According to our DFT code (r²SCAN), SnS–SnSe alloy (10% SnSe) doped with Li to 10^19.42 cm⁻³, grown at 200 °C, anion share 1 and a hydrogen partial pressure of 10^−1.5 bar, with a post-growth anneal at 200 °C (remark: hydrogen from H2 or its compound with the anion, whichever gives it the lower chemical potential) has a log10 of the holes per cm³ of 19.43, a log10 of the solubility per cm³ of 19.83 and a supersaturation of -0.0943 eV.

At the VASP (PBEsol with hybrid band edges) level, SnS with 10^19.8 sodium dopant atoms per cubic centimetre, synthesized at 600 °C with the anion share set to 1 shows a log10 of the holes per cm³ of 19.86, a log10 of the compensating charge per cm³ of 14.56, a log10 of the solubility per cm³ of 20.41 and a supersaturation of -0.251 eV.

According to VASP (PBEsol), magnesium-doped GaAs with a dopant concentration of 10^15.4 cm⁻³, annealed at 450 °C after growth at 600 °C, an anion share of 0.5 and a hydrogen partial pressure of 10^−1 bar has a log10 of the holes per cm³ of 16.42, an acceptor level of 0.0202 eV and a supersaturation of -0.742 eV.

According to HSE (33% exact exchange) defect energies with mass action, selenium-doped CuI containing 20 mol% CuBr, with a dopant concentration of 10^16.5 cm⁻³, grown at 350 °C and anion share 0.55 has a log10 of the holes per cm³ of 18.91, a log10 of the compensating charge per cm³ of 14.88, a log10 of the solubility per cm³ of 18.11 and a supersaturation of -0.200 eV.

At the VASP (PBEsol) level, ZnTe with 10^19.7 lithium dopant atoms per cubic centimetre, synthesized at 1000 °C with the anion share set to 0.2 shows a log10 of the holes per cm³ of 19.43, an acceptor level of 0.0447 eV, a log10 of the compensating charge per cm³ of 18.9, a log10 of the solubility per cm³ of 21.09 and a supersaturation of -0.259 eV.

According to VASP (PBEsol), GaP–AlP alloy (40% AlP) doped with Be to 10^17.25 cm⁻³, grown at 850 °C, anion share 0.45 and a hydrogen partial pressure of 10^−1 bar, with a post-growth anneal at 550 °C has a log10 of the holes per cm³ of 17.21, an acceptor level of 0.0561 eV and a supersaturation of -0.998 eV.

At the DFT code (r²SCAN) level, a 4H-SiC crystal grown in hydrogen (10^−1 bar, 2200 °C, anion share 0.9) with Al incorporated at 10^20.52 cm⁻³ (remark: hydrogen from H2 or its compound with the anion, whichever gives it the lower chemical potential) shows a log10 of the holes per cm³ of 20.52, a log10 of the compensating charge per cm³ of 16.87 and a supersaturation of -0.118 eV.

According to our DFT code (r²SCAN), GaAs with 50% GaP, doped with 10^19.6 cm⁻³ Be, grown at 720 °C with anion share 0.75 and 10^−1 bar of hydrogen, annealed at 550 °C has a log10 of the holes per cm³ of 19.60, an acceptor level of 0.0297 eV, a log10 of the compensating charge per cm³ of 14.74 and a supersaturation of -0.0875 eV.

According to VASP (PBEsol), GaAs with 10^19.35 zinc dopant atoms per cubic centimetre, synthesized at 800 °C with the anion share set to 0.05 has a log10 of the holes per cm³ of 19.35, a log10 of the compensating charge per cm³ of 12.93 and a supersaturation of -0.356 eV.

At the DFT code (r²SCAN) level, GaSe with 10^18.1 cadmium dopant atoms per cubic centimetre, synthesized at 900 °C with the anion share set to 0.94 shows a log10 of the holes per cm³ of 17.55, a log10 of the compensating charge per cm³ of 14.56 and a supersaturation of -0.00944 eV.

According to our DFT code (r²SCAN), MoS₂ with 10^20.7 niobium dopant atoms per cubic centimetre, synthesized at 1100 °C with the anion share set to 0.86 has a log10 of the holes per cm³ of 20.70, a log10 of the solubility per cm³ of 20.89 and a supersaturation of -0.152 eV.

According to VASP (PBEsol), beryllium-doped GaAs with a dopant concentration of 10^19.2 cm⁻³, annealed at 400 °C after growth at 900 °C, an anion share of 0.4 and a hydrogen partial pressure of 10^−1 bar has a log10 of the holes per cm³ of 19.20, an acceptor level of 0.0202 eV, a log10 of the compensating charge per cm³ of 13.94 and a supersaturation of -0.772 eV.

At the HSE06 defect energies with mass action level, WS₂ with 10^20.46 niobium dopant atoms per cubic centimetre, synthesized at 1100 °C with the anion share set to 0.85 shows a log10 of the holes per cm³ of 20.46 and a supersaturation of -0.160 eV.

According to our DFT code (r²SCAN), Si, doped with 10^17.15 cm⁻³ In, grown at 1050 °C has a log10 of the holes per cm³ of 17.02, a log10 of the solubility per cm³ of 17.96 and a supersaturation of -0.218 eV.

At the HSE (33% exact exchange) defect energies in mass action level, beryllium-doped GaAs containing 6 mol% GaSb, with a dopant concentration of 10^19.28 cm⁻³, grown at 590 °C and anion share 0.7 shows a log10 of the holes per cm³ of 19.28, a log10 of the compensating charge per cm³ of 15.29 and a supersaturation of 0.00657 eV.

At the DFT code (r²SCAN) level, CdTe, doped with 10^17.75 cm⁻³ P, grown at 1000 °C with anion share 0.2 shows a log10 of the holes per cm³ of 17.85, an acceptor level of 0.0498 eV, a log10 of the solubility per cm³ of 19.92 and a supersaturation of -0.987 eV.

At the VASP (PBEsol) level, GaSb with 10^18.5 germanium dopant atoms per cubic centimetre, synthesized at 700 °C with the anion share set to 0 shows a log10 of the holes per cm³ of 19.74, an acceptor level of 0.0103 eV and a supersaturation of -0.805 eV.

According to VASP (PBEsol with hybrid band edges), germanium-doped GaSb containing 35 mol% AlSb, with a dopant concentration of 10^19.38 cm⁻³, grown at 700 °C and anion share 0 has a log10 of the holes per cm³ of 19.37, a log10 of the solubility per cm³ of 20.29 and a supersaturation of -0.314 eV.

According to VASP (PBEsol with hybrid band edges), SnSe, doped with 10^16.3 cm⁻³ Na, grown at 400 °C with anion share 1 has a log10 of the holes per cm³ of 18.57, an acceptor level of 0.00163 eV and a supersaturation of -0.635 eV.

According to our DFT code (r²SCAN), Zn/O-codoped GaS (25% GaSe, N_Zn = 10^16.6 cm⁻³, N_O = 10^16 cm⁻³, T_growth = 575 °C, anion share = 1) has a log10 of the holes per cm³ of 15.10, a log10 of the compensating charge per cm³ of 12.22 and a supersaturation of 0.114 eV.

At the VASP (PBEsol with hybrid band edges) level, phosphorus-doped ZnTe with a dopant concentration of 10^17.4 cm⁻³, annealed at 400 °C after growth at 930 °C, an anion share of 0.6 and a hydrogen partial pressure of 10^0 bar shows a log10 of the holes per cm³ of 17.48, an acceptor level of 0.0447 eV, a log10 of the compensating charge per cm³ of 13.78 and a supersaturation of -0.668 eV.

At the VASP (PBEsol with hybrid band edges) level, GaP with 10^17 zinc dopant atoms per cubic centimetre, synthesized at 900 °C with the anion share set to 0 shows a log10 of the holes per cm³ of 16.97, an acceptor level of 0.0451 eV, a log10 of the compensating charge per cm³ of 12.59, a log10 of the solubility per cm³ of 18.71 and a supersaturation of -0.768 eV.

At the DFT code (r²SCAN) level, beryllium-doped BAs with a dopant concentration of 10^19.78 cm⁻³, annealed at 700 °C after growth at 900 °C, an anion share of 0.5 and a hydrogen partial pressure of 10^−1 bar shows a log10 of the holes per cm³ of 19.78, a log10 of the solubility per cm³ of 19.52 and a supersaturation of 0.126 eV.

At the DFT code (r²SCAN) level, silicon containing 10^19.3 boron atoms per cm³ and grown at 1200 °C shows a log10 of the holes per cm³ of 19.30, a log10 of the solubility per cm³ of 20.15 and a supersaturation of -0.333 eV.